Simulation summary

GeSiO4 in Cmmm, No. 65, -3% biaxial strain in the (001) plane / rigid-ion Morse (force field) / average volume per atom 8.5 Å3/atom